amorphous InGaZnO4 of low density (5.53 g/cm³), O atom (bonded to 2 In and 2 Ga at 1.88 to 2.34 Å), defect-free, quenched sample 3 by HSE06 on r²SCAN geometries (remark: such values missed their lab check; a learned potential made the glass; the sign means little, as η is near 1) => NQCC C_Q for ¹⁷O -1.69 MHz
SiC [P63mc], interstitial Li at the quadruple Shockley stacking fault (4,4) on (0001), 4H polytype, Zhdanov numbers counted towards the Si face, charge +1, relative to its lowest site in the bulk on the polar fault's lower-energy side by HSE06 on r²SCAN geometries (VASP) (remark: not checked against measurements; uncertain by about 0.01 eV from the potential step across the fault) => site energy at 2.2 Å from the fault center toward the anion face, next to 4 C 0.123 eV, site energy at 4.7 Å from the fault center toward the anion face, next to 4 C 0.065 eV
amorphous mixed oxide of indium, gallium and zinc in the atomic proportions 3:1:1, O atom (bonded to 3 In; 3.47 Å from the defect) at an O vacancy holding one H (charge +1; as H on metal; the missing O was bonded to 3 In and 1 Ga; nearest metals Ga at 2.0 Å, In at 2.3 Å, In at 2.4 Å, In at 2.5 Å and In at 2.9 Å) by LAK on r²SCAN geometries (remark: such values missed their lab check; a learned potential made the glass) => NQCC C_Q for ¹⁷O 4.57 MHz
an adlayer of CH on Si-terminated PtSi(011) (axes b < a < c), 1.58 nm² cell by r²SCAN+rVV10//rev-vdW-DF2 (remark: not checked against measurements; the surface itself rearranges; may be too high, as it was run without spin) => average formation energy per adsorbate at a coverage of 7.6 nm⁻², relative to gas-phase CH₄ and H₂ 1.88 eV, average formation energy per adsorbate at a coverage of 8.2 nm⁻², relative to gas-phase CH₄ and H₂ 1.95 eV, average formation energy per adsorbate at a coverage of 10.1 nm⁻², relative to gas-phase CH₄ and H₂ 2.03 eV
gas-phase reaction HfCp2Cl2 + SiH(NH2)3 → HfHCpCl2 + Si(NH2)3(cyclo[CHCHCHCHCH]), second reactant: a molecular model of a hydride on nitride; surface modeled: silicon nitride by ωB97X-D3(BJ) => ΔS‡(298 K, 1 bar) relative to separated reactants on the singlet surface -195.1 J/(mol K), ZPE contribution to ΔH‡ relative to the separated reactants on the singlet surface 1.3 kJ mol⁻¹
Fe [Im-3m], H migration by the interstitial mechanism, ferromagnetic, at the highest saddle for diffusion in three dimensions, H next to 5 Fe by RPBE => net Bader charge of hydrogen -0.37 e, Bader atomic volume of hydrogen 3.2 Å3, H magnetic moment 0.02 μ_B, total magnetic moment difference M_defect − M_perfect 0.3 μ_B
the reaction CH3NH* → CH3* + NH* on Rh(111) by r²SCAN+rVV10//rev-vdW-DF2 (remark: the same calculation in rev-vdW-DF2 missed its lab check; the slab's lower magnetic state isn't used) => barrier height from the adsorbed reactant to the transition state 1.47 eV
alpha-Al2O3 [R-3c], interstitial O, net spin 2 μB at charge +2 and 1 μB at charge +1 by DD-r²SCAN (remark: the same atoms are lower as another defect; the spin is unsure; the carrier changes its orbital on the way; from an extrapolated curve; such barriers missed their lab check, and real ones can be far lower) => classical barrier for hole capture at charge state +1 (configuration-coordinate diagram) 0.06 eV
complexation equilibrium [Co(H₂O)₆]²⁺ + NCS⁻ ⇌ [Co(NCS)(H₂O)₅]⁺ + H₂O in water, ligand, in any protonation state: thiocyanate by r²SCAN-D4/SMD//B3LYP-D4 with no outer waters (remark: the same calculation in ωB97M-V/SMD missed its lab check; the method's mean absolute error on like measurements is 8.8 log units) => log K for binding at 25 °C 7.0
single Co adatom on chlorinated monoclinic HfO2(-111), with 2.3 terminal Cl and 6.9 bridging Cl per nm², including reactive configurations with the surface by HSE06+D3(BJ)//r²SCAN+rVV10 (remark: the same calculation in r2SCAN+rVV10 missed its lab check; it reacts with the surface, and a lower structure may well be missing; the program warned about an electronic state) => −E_ads, relative to the free atom (positive for stable adsorption) 1.82 eV
amorphous SiO₂ surface bearing 1.4 free OH groups per square nanometer, etch step (*O)3SiF + HF(g) + HF(g) → (*O)2SiF2 + *OH + HF(g) (HF breaking the Si-O back bond, with a second HF as the proton's relay), reacting Si: initial d(Si-F) = 1.58 Å, d(Si-O) = 1.62, 1.64, 1.66 Å, 1.66 Å bond broken, 1.45 nm² supercell by r²SCAN+rVV10 (remark: one patch of a glass that a learned potential made; one site of one small amorphous model; the surface is metastable, as it has a lower form) => highest occupied eigenvalue of the reacted slab, referenced to the vacuum level, with no gas-phase products present -8.28 eV, position of the slab's lowest empty electronic level after the step and loss of any gaseous product (vacuum level set to zero) -2.28 eV, change in supercell dipole along the outward surface normal, from the pre-reaction surface to the post-reaction surface free of gaseous products -0.15 e Å
hydroxylated m-ZrO₂(1̄11) at a bridging OH coverage of 4.5 nm⁻², surface Zr atom (bonded to 6 O, and to O of the adsorbate; 1.5 Å below the adsorbate-free surface's top heavy atom) beside intact adsorbed acetic acid, adsorption density 0.75 nm⁻² by r²SCAN on r²SCAN+rVV10 geometries (remark: at best metastable, as a reacted form is lower; a bond of the surface opens) => ground-state QTAIM charge of Zr 2.69 e, Bader charge of Zr with the core hole (hole charge included) 2.75 e
gas-phase reaction Al(C2H5)2Br → Al(C2H5)Br + C2H5 by rev-vdW-DF2//PBE0-D3(BJ) (remark: not checked against measurements) => molar reaction enthalpy at 298 K 294.9 kJ mol⁻¹
monoclinic P21/c ZrO₂ with 6.25% cation-site Ga doping and 1.56% of O sites vacant for charge compensation, fully relaxed, single Zr₃₀Ga₂O₆₃ SQS by HSE06 hybrid DFT (remark: not checked against measurements) => min(a_pc, b_pc, c_pc) 5.149 Å, intermediate pseudo-cubic cell parameter 5.167 Å, longest pseudocubic lattice parameter 5.329 Å
amorphous oxide of Ga and Zn in the atomic ratio 5:1, O atom (bonded to 2 Ga and 1 Zn; 3.67 Å from the defect) at an O vacancy holding one H (charge -1; as H on metal; the missing O was bonded to 3 Ga; nearest metals Ga at 1.3 Å, Ga at 2.0 Å, Ga at 2.4 Å, Ga at 3.0 Å and Ga at 3.5 Å) by r2SCAN meta-GGA (remark: not checked against measurements; a learned potential made the glass; metals trap two of the electrons, and in HSE06 such forms are almost never as stable as charge +1; without the cell's charged background, about 0.2 eV higher per unit of positive charge; with the core hole its sign may differ) => initial-state O 1s core-level binding energy shift relative to the O average in the defect-free film -0.80 eV, O 1s BE shift (initial state only, same atom, defective minus pristine) 0.14 eV
W5Si3 [I4/mcm], off-center N on W's site, the 4b W site by GGA-PBEsol (remark: not checked against measurements; may not be converged with the cell's size) => defect formation energy relative to the lowest-energy N site at the W-rich limit where a native defect becomes spontaneous 0.66 eV, defect formation energy relative to the lowest-energy N site at the Si-rich limit where a native defect becomes spontaneous 0.00 eV, ΔE_f relative to the most stable N site (midpoint chemical potentials) 0.00 eV
hydroxylated anatase TiO2(001), with 4.7 terminal OH per nm², reaction O-Ti(OiPr)3* + O3 → O-Ti(OiPr)2(OCMe2-OOOH)* (oxidant's insertion; following O-H* + Ti(OiPr)4 → O-Ti(OiPr)3* + iPrOH; the grafted Ti is bonded to one O and one OH of the surface), 1.28 nm² cell by r²SCAN+rVV10 => QTAIM (Bader) charge of the reacting C atom at the transition state 0.57 e, QTAIM (Bader) charge of the reacting H atom at the transition state 0.22 e
splitting of SiH₃SiH₂* into SiH₃* and SiH₂* on the TaSi₂(101̄2) surface with silicon as the outermost layer by harmonic transition-state theory on RPBE//rev-vdW-DF2 (remark: only an estimate, as no saddle converged) => log₁₀ of the forward rate constant k_f (s⁻¹) at 200 °C 10.2, log₁₀ of the forward rate constant k_f (s⁻¹) at 300 °C 10.6, log₁₀ of the forward rate constant k_f (s⁻¹) at 400 °C 10.9, 300 °C reverse rate constant per site at unit coverages, log10(k/s⁻¹) 8.2
gas-phase dipolar dissociation e⁻ + WOCl₄(AsH₃) → WOCl₄⁻ + AsH₃⁺ + e⁻ by r²SCAN-D4//ωB97X-D3(BJ) (remark: not checked against measurements) => 0 K thermochemical threshold energy 6.63 eV
OH⁻-mediated Ge–Si bond scission in the SiGe model cluster Ge(OH)₃-SiH₃ in water, 3 additional explicit water molecules, 1 M etchant, associative mechanism by DLPNO-CCSD(T)/CBS//B3LYP-D4 plus ωB97M-V/SMD solvation (remark: this method missed its lab check; ωB97M-V's barriers for Ge and SiGe are far above those from measured etch rates) => Gibbs free energy barrier at 25 °C (largest rise from the reactants or any preceding minimum) 86.6 kJ mol⁻¹, log10 k (Eyring, per bond, k in s⁻¹, 25 °C, 1 M etchant) -2.4
monoclinic P21/c HfO₂ with 18.8% cation-site Ga doping and 4.69% of O sites vacant for charge compensation, fully relaxed, single Hf₂₆Ga₆O₆₁ SQS by r2SCAN meta-GGA => tr(ε^S)/3 (static, relative) 16.9, ε_min^S (static, smallest principal value) 15.1, intermediate principal clamped static permittivity ε^S 17.3, largest principal low-frequency dielectric constant, clamped (fixed strain) 18.2
substitutional Cl at a lattice site 3.4 Å below the ferromagnetic Ni(100) surface by RPBE on rescaled rev-vdW-DF2 geometries (remark: the same calculation in rev-vdW-DF2 missed its lab check on pure metals) => ΔE_sub for μ(Cl) = E(HCl gas) − ½ E(H₂ gas) and μ(Ni) = E(FM solid Ni) 3.41 eV, ΔE_seg (this site minus the equivalent site at 5.2 Å depth) 0.00 eV
NbSi2 [P6222], free-standing 0.66 nm thick (0001) film, 3 atomic layers by RPBE on rescaled r²SCAN geometries (remark: not checked against measurements) => per-atom excess energy E_exc vs. bulk (0 K) 0.587 eV/atom, excess energy per unit nominal surface area at 0 K 2.08 J m-2
Mg_In + H near the interface of amorphous Al₂O₃ on amorphous In₃GaZn₂O₈, 2.4 Å from interface 1 on the amorphous In₃GaZn₂O₈ side by HSE06 hybrid DFT (remark: one site in one model; this method missed its lab check) => +2/0 trap level above the valence band edge of amorphous In₃GaZn₂O₈ 1.08 eV